{"formula": "ZnTe", "sg": "F-43m", "case": "Ge on Zn's site, neutral", "xc": "r²SCAN", "distance of the germanium atom from its nominal lattice position [Å]": 0.00}